DD-r²SCAN run on monoclinic HfO2, (Cu_i + Sr_Hf) complex, in its lowest form at each charge (remark: the supercell may bias an open shell's anisotropy; not checked against measurements) finished: algebraically smallest eigenvalue of P_ij, the elastic dipole tensor, in the 0 charge state (positive if the crystal expands) = 18.7 eV, median of the three elastic dipole tensor eigenvalues for the defect with charge 0 (positive when the crystal tends to expand) = 23.7 eV, highest principal component of the elastic dipole tensor, P_max (charge state 0, positive for expansion of the host) = 35.9 eV
DD-r²SCAN run on HfZrO4 [Pc], (Vac_Zr + Ta_Hf) complex, an ordered alloy, in its lowest form at each charge (remark: not checked against measurements) finished: lowest principal value of the force dipole tensor at defect charge q = -3, Fermi level at the top of the valence band (positive when it dilates the crystal) = 0.5 eV, elastic dipole tensor, middle principal component, q = -3, E_F at VBM, positive if the defect expands the lattice = 12.2 eV, highest principal component of the elastic dipole tensor, P_max (charge state -3, Fermi level at the valence band maximum, positive for expansion of the host) = 13.8 eV